Computed values

formula; symmetry; system; method; result
Cs1 Re1 S4; I41/amd; -; HSE06@PBE; computed direct gap Eg,dir 1.789 eV
Ce1 H6 La1; R-3m; ε_biax = -3.6% in the (11-20) plane; GGA-PBEsol; net spin moment 0.12 μ_B/atom
Pt1 Se4 Zr1; P-3m1; ε_biax = +1.6% in the (0001) plane; PBE+D3(BJ); average volume per atom 22.7 Å³ per atom
Sn4S7Se; R3m; -2.4% biaxial strain in the (10-10) plane; PET-MAD-S 1.6 (machine-learned potential); average volume per atom 23.2 Å³ per atom
As1 B2 Ga1 N2; Cm; ε_biax = +1.2% in the (001) plane; DFT-LDA; "maximum first-shell bond length around nitrogen 1.783 Å; strain component in the direction normal to (001) -0.757 %"
Hg2 Mg1 O5 Zn2; C2/m; -; GGA-PBE; "a-axis length 10.30 Å; lattice parameter b 4.546 Å; lattice constant c 7.126 Å; ρ 8.666 g/cm³; average nearest-neighbour interatomic distance 2.158 Å; conventional unit-cell parameter β 133.1 degrees"
F5 W2; P4/mmm; -; GGA-PBE; electronic density of states near the Fermi level (within about 0.4 eV) 0.796 states/eV per atom
Ca1 O6 Sr1 Zr2; P4/mmm; -; r2SCAN+rVV10; electron effective mass m* 0.51 m₀